DFT results

Formula	Method	Ir-C bond length in the transition state (breaking bond) [angstrom]	Modulus of the imaginary harmonic frequency of the transition structure on a rigid slab [cm⁻¹]	Q_ads^TS (Bader, net) [e]	E_ZPE(TS) − E_ZPE(IS) [eV]
dissociation of adsorbed Ir(CH2CHCHCH) into Ir* and CH2CHCHCH* on Ir(100)	rev-vdW-DF2	2.57	268	-0.30	-0.01